Calculated properties

According to r²SCAN, LiPrO$_{2}$ (lithium praseodymium oxide) (space group P2$_{1}$/c, monoclinic) has a ΔE$_{f}$ of -3.0 eV/atom.

According to HSE06 + spin-orbit coupling, free carriers (electrons) in BiCuSCl$_{2}$ (space group Cmcm, orthorhombic) has a peak thermoelectric power factor per relaxation time at room temperature of 7.7 ×10¹⁰ W/(m K² s), a peak thermoelectric power factor per relaxation time at 600 K of 18 ×10¹⁰ W/(m K² s) and a peak thermoelectric power factor per relaxation time at 900 K of 26 ×10¹⁰ W/(m K² s).